DFT results

Compound; Space group; Case; Method; Remark; Result
Nb₂MoVS₈; P6̄m2; Sb atom occupying a S lattice site (Sb_S) (site 1 of 4), 12.5% Sb doping; LDA (VWN); -; "density of states within about 0.4 eV of the Fermi energy 0.476 states/eV per atom; spin polarisation in the vicinity of the Fermi level -3.15 %; net spin magnetisation per cell 0.522 Bohr magnetons; maximum spin magnetic moment on a single atom 0.448 Bohr magnetons"
Ca₂YCu₄Ge₄; C2/m; Hf atom occupying a Ca lattice site (Hf_Ca), on 1 of 6 sublattice sites; HSE06; -; density of states within about 0.4 eV of the Fermi energy 0.276 states/eV per atom
Sn₃Si₃C₄Ge₂; Cm; neutral Sn vacancy defect (Vac_Sn) (next to 4 C), 36 atoms per supercell; r2SCAN+rVV10; -; density of states within about 0.4 eV of the Fermi energy 0.254 states/eV per atom
Ca₂Ag₄Zn₃Al; C222; Li atom occupying a Zn lattice site (Li_Zn) (8-fold site), on 1 of 9 sublattice sites; r²SCAN; doubtful; density of states within about 0.4 eV of the Fermi energy 0.401 states/eV per atom
NbC; P6₃/mmc; vanadium atom occupying a Nb lattice site (site 1 of 2), on 1 of 24 sublattice sites; r2SCAN+SOC; -; density of states within about 0.4 eV of the Fermi energy 0.383 states/eV per atom
Ti3VSi2Ge2; Pmmm; neutral Ti vacancy (site 3 of 3), 32-atom cell; LDA; -; density of states within about 0.4 eV of the Fermi energy 0.709 states/eV per atom
Ag₃AuAl₂; Amm2; -; r²SCAN; -; "density of states within about 0.4 eV of the Fermi energy 0.228 states/eV per atom; enthalpy of mixing ΔH_mix from the I4/mmm end members Au₂Al and Ag₂Al -19.20 meV/atom"
Ti₂CSb; R3̄m; neutral Ti vacancy defect (Vac_Ti), 28 atoms per supercell; r²SCAN; -; density of states within about 0.4 eV of the Fermi energy 0.662 states/eV per atom
Pd₂Ge; P31m; Pt atom occupying a Ge lattice site (Pt_Ge) (site 2 of 2), on 1 of 9 sublattice sites; HSE06; -; density of states within about 0.4 eV of the Fermi energy 0.281 states/eV per atom
SrPdSb; P6₃/mmc; (112̄0) surface plane, 6.7 Å slab; BEEF-vdW; -; density of states within about 0.4 eV of the Fermi energy 0.922 states/eV per atom
SrScPt₂In; I4̄m2; Cd atom occupying an In lattice site (Cd_In), on 1 of 5 sublattice sites; EV93; -; density of states within about 0.4 eV of the Fermi energy 0.639 states/eV per atom
K₂BaPtO₄; I4̄m2; Bi atom occupying a Pt lattice site (Bi_Pt), on 1 of 4 sublattice sites; r²SCAN; -; density of states within about 0.4 eV of the Fermi energy 0.796 states/eV per atom